At the r2SCAN+rVV10 level, the (110) face of cubic Mg3MnSe4 (P-43m) shows a surface formation energy of 0.64 J/m².
At the DFT-r2SCAN level, the (100) surface of K4Fe2O5 (P21/c) shows a surface formation energy of 0.39 J/m².
At the r2SCAN+rVV10 level, the (211) face of tetragonal GaBi2Te (P4/mmm) (remark: perhaps lowered by a distortion) shows a surface formation energy of 0.31 J/m².
According to r2SCAN+rVV10, the (0001) surface of Sr2PtCu (R3m) has a surface formation energy of 0.31 J/m².
At the r2SCAN+rVV10 level, the (101) face of monoclinic InSbSe (Pm) (remark: may be polar) shows a surface formation energy of 0.42 J/m².
At the DFT-r2SCAN level, the (33-1) face of monoclinic Hg2ZnS3 (Cc) shows a surface formation energy of 0.33 J/m².
At the DFT-r2SCAN level, the (001) face of monoclinic Ni2Pd3 (C2/c) shows a surface formation energy of 1.55 J/m².
According to r2SCAN+rVV10, the (221) face of sinoite (Si2ON2) (remark: may be polar) has a surface formation energy of 2.77 J/m².
At the DFT-r2SCAN level, the (331) face of cubic Ho4RhIn (F-43m) shows a surface formation energy of 1.24 J/m².
According to r2SCAN+rVV10, the (102) face of monoclinic KCOF3 (P21/c) has a surface formation energy of 0.24 J/m².
According to r2SCAN+rVV10, the (2-1-13) face of rhombohedral Bi3GeSe6 (R3) has a surface formation energy of 0.31 J/m².
At the DFT-r2SCAN level, the (01-12) surface of alpha-AgGaO2 (R-3m) shows a surface formation energy of 0.82 J/m².
According to DFT-r2SCAN, the (010) face of cotunnite-type CaF2 has a surface formation energy of 0.74 J/m². In the lab, CaF2 (Fm-3m) shows a surface energy of 0.45 J/m² (experimental).
At the DFT-r2SCAN level, the (111) surface of W3B2 (Cmmm) shows a surface formation energy of 2.80 J/m².
At the DFT-PBEsol level, the (113) face of orthorhombic Nb3Pd (Cmmm) shows a surface formation energy of 2.41 J/m².
According to DFT-r2SCAN, the (101) face of tetragonal BaTi2Nb2O6 (P4/mmm) has a surface formation energy of 1.56 J/m².